DFT results

r2SCAN meta-GGA predicts that IrAsS (#31) has a band-gap shift per unit pressure of 19.7 meV/GPa, a calculated band-gap deformation potential dE_g/d ln V of -3.39 eV, a calculated rate of change of the minimum vertical gap with the natural logarithm of volume of -0.15 eV and a bulk modulus −V(∂P/∂V) of 172 GPa. r2SCAN meta-GGA predicts that Zn2MnSe3 (Cc) has a band-gap shift per unit pressure of 61.3 meV/GPa, a calculated band-gap deformation potential dE_g/d ln V of -3.72 eV, a calculated rate of change of the minimum vertical gap with the natural logarithm of volume of -3.72 eV, a logarithmic volume derivative of the magnetic moment of 0.13 and a bulk modulus −V(∂P/∂V) of 60.7 GPa. r2SCAN+rVV10 predicts that C8H12O8Si (#114) has a band-gap shift per unit pressure of -78.4 meV/GPa, a calculated band-gap deformation potential dE_g/d ln V of 0.94 eV, a calculated rate of change of the minimum vertical gap with the natural logarithm of volume of 0.94 eV and a bulk modulus −V(∂P/∂V) of 12.0 GPa. r2SCAN meta-GGA predicts that BaAg4Cu3F12 (#204) has a band-gap shift per unit pressure of -50.2 meV/GPa, a calculated band-gap deformation potential dE_g/d ln V of 3.47 eV, a calculated rate of change of the minimum vertical gap with the natural logarithm of volume of 3.55 eV, a logarithmic volume derivative of the magnetic moment of 0.02 and a bulk modulus −V(∂P/∂V) of 69.1 GPa.